DFT results

r2SCAN on HSE06 geometries gives a nearest-neighbor Zr_Al–Hᵢ pair in wurtzite AlN (charge +1, spin 1/2, about Cs symmetry, nucleus: Al with 4 N at 1.88 to 1.90 Å, 4.06 Å from the atom with the most spin) (remark: this charge is never the stable one; the isotropic part lacks core polarization) a ²⁷Al isotropic hyperfine coupling constant of 20.6 MHz and a ²⁷Al anisotropic hyperfine constant b (A∥ = a + 2b) of 2.17 MHz. r2SCAN on HSE06 geometries predicts that a nearest-neighbor Hf_Al–V_Al pair in theta-Al₂O₃ (C2/m) (charge 0, spin 1, on the Al site with 4 O at a mean 1.77 Å and the Al site with 4 O at a mean 1.77 Å, about Cs symmetry, nucleus: Al with 4 O at 1.74 to 1.79 Å, 1.79 Å from the atom with the most spin, mean of 2 alike) (remark: the ground state is unsure; the isotropic part lacks core polarization) has a ²⁷Al isotropic hyperfine coupling constant of -13.6 MHz and a ²⁷Al anisotropic hyperfine constant b (A∥ = a + 2b) of 0.49 MHz.